Simulation summary

Task: estimate the PET-OMat-S (machine-learned potential) result for SrAg2Se2 (P-3m1).
Answer: mean atomic volume 25.3 Å^3/atom

Task: estimate the DFT-LDA result for Sb2Te3 (Cm) (remark: doubtful: the gap is so narrow that the bands may be crossed or inverted).
Answer: computed E_gap 0.07 eV
In the lab, Sb2Te3 (rhombohedral, R-3m) shows a band gap of 0.3 eV.

Task: estimate the DFT (PBEsol) result for the titanium nickel silicide TiNi2Si2 (I4/mmm).
Answer: density of states within about 0.2 eV of the Fermi energy 0.765 states/eV per atom, Hill-averaged shear modulus G_H 68.02 GPa, E_VRH 181.3 GPa, C11 222.0 GPa, C12 141.5 GPa and C13 154.7 GPa

Task: estimate the DFT (PBEsol) result for RbCaH2F (P4/mmm) (-0.8% uniaxial strain along [100]).
Answer: mean atomic volume 17.6 Å^3/atom

Task: estimate the DFT (PBEsol) result for La2PtNiB2N2 (P-4m2).
Answer: mean atomic volume 13.4 Å^3/atom

Task: estimate the r2SCAN meta-GGA result for Cs6OTe2 (P-3m1).
Answer: formation energy -1.24 eV atom⁻¹

Q: What does rVV10 give for GeSSe (Pmn2_1)?
A: The computed E_gap is 0.00 eV.

Q: What does DFT-LDA give for PbB2SnO6 (R-3) (+3% uniaxial strain along [0001])?
A: The direction-averaged optical dielectric constant is 3.975, the polarization-averaged long-wavelength refractive index is 1.994 and the linear birefringence (e-ray index minus o-ray index) is -0.079.

Task: estimate the DFT (PBEsol) result for the indium gallium aluminum nitride InGaAl6N8 (P3m1).
Answer: C13 104.0 GPa, C33 351.6 GPa, C44 88.67 GPa, VRH Poisson's ratio 0.270, calculated Vickers hardness (empirical relation) 15.42 GPa and polycrystalline longitudinal sound velocity 8.718 km/s

Q: What does PET-OMAD-S (machine-learned potential) give for ZnO (F-43m)?
A: The bulk elastic modulus is 143 GPa.
In experiments on ZnO (wurtzite, P63mc), the bulk modulus is 144 GPa (single crystal, average computed from measured stiffnesses).

Task: estimate the HSE06 hybrid DFT result for BaAgZnIn intermetallic (R3m).
Answer: computed E_gap 0.00 eV

Task: estimate the PET-MAD-S 1.6 (machine-learned potential) result for La2CN2O2 (P-3m1).
Answer: Hill-averaged shear modulus G_H 20.05 GPa, E_VRH 56.37 GPa, C11 139.1 GPa, C12 71.76 GPa, C13 76.66 GPa and C33 171.2 GPa

Task: estimate the PET-OMAD-S (machine-learned potential) result for BaTiS3 (C2/m) (on the lattice of BaHfS3).
Answer: frequency of the lowest Γ-point optical mode (negative values denote imaginary frequencies) -150.5 cm^-1

Task: estimate the WC result for the barium scandium tantalum oxide Ba2ScTaO6 (P4/mmm).
Answer: mean atomic volume 13.8 Å^3/atom

Q: What does DFT (PBEsol) give for Hf2TaC2 (R-3m) (on the lattice of Hf2ZrC2)?
A: The density of states within about 0.2 eV of the Fermi energy is 0.696 states/eV per atom, the polarization-averaged intraband plasma energy is 3.835 eV, the bare in-plane plasma frequency ω_p,ab is 3.924 eV, the ω_p ∥ c is 3.652 eV, the ρ_0λ averaged over transport directions is 11.51 10⁻¹⁶ Ω m² and the resistivity–mean free path product in the basal plane is 10.31 10⁻¹⁶ Ω m².

Q: What does r²SCAN+rVV10 give for YZrIr2Al intermetallic (I-4m2)?
A: The density of states within about 0.2 eV of the Fermi energy is 0.707 states/eV per atom.